With B3LYP-D4/C-PCM with 12 explicit outer waters, we obtain for [Ga(C6H6O7)(H2O)4]+ (solvent: water) (octahedral, singlet, ligand bound by 1 alcohol O and 1 carboxyl O, protonated at carboxyl O ×2; ligand, in any protonation state: citrate) a mean bond length from Ga to the ligand's alcohol O of 1.920 Å, a ⟨r(Ga–O_carboxyl)⟩ of 1.984 angstrom, a ⟨r(Ga–OH2)⟩ of 2.023 angstrom, a no. of H-bonds donated to outer H₂O of 8 and a number of hydrogen bonds accepted from outer-sphere water molecules of 5.